First-principles data

pristine W(110), reaction HfCp(NMe2)3 → C11H22HfN3* + H* (by C-H scission; HfCp(NMe2)3 = (cyclopentadienyl)tris(dimethylamido)hafnium) at a full inhibitor layer of ethanethiol (bound by EtSH → C2H5S* + ½ H2; 6.1 per nm²), lateral cell area 1.48 nm², under 10 Pa of gas by transition-state theory on optB88-vdW//r²SCAN+rVV10 (remark: not checked against measurements; an unconfirmed saddle; with estimated vibrations) => Arrhenius activation energy at 250 °C, relative to the adsorbed state 2.74 eV, log10 of the first-order rate constant for reaction of the adsorbed species, in s⁻¹, at 250 °C -18.2, log10 of the reactive uptake coefficient at 250 °C -32.8
amorphous SiO$_{2}$ with a methylated surface, used as a model of SiOCH, having 2.8 Si-CH$_{3}$ and 1.4 OH per square nanometer, reaction O-H* + HBpin → O-B(pin)* + H2 (HBpin = pinacolborane), lateral cell area 1.45 nm², under 10 Pa of gas by transition-state theory on ωB97M-V//r²SCAN+rVV10 (remark: r2SCAN+rVV10 missed its lab check on sticking probabilities; one patch of a glass that a learned potential made; the slab may have a lower form) => Arrhenius activation energy at 250 °C, relative to the adsorbed state 1.73 eV, log10 of the first-order rate constant for reaction of the adsorbed species, in s⁻¹, at 250 °C -4.3, log10 k$_{r}$ (reverse reaction, k$_{r}$ in s⁻¹) at 250 °C -13.1, log10 of the reactive uptake coefficient at 250 °C -14.7